Calculated properties

Calculations on CdMgGe2O6 (R3) with MACE-MPA-0 (machine-learned potential) yield a shear modulus (Hill average) of 72.84 GPa, a Young's modulus (Hill average) of 189.3 GPa, an elastic constant C11 of 315.0 GPa, an elastic constant C12 of 135.0 GPa, an elastic constant C13 of 76.93 GPa and an elastic constant C33 of 237.9 GPa.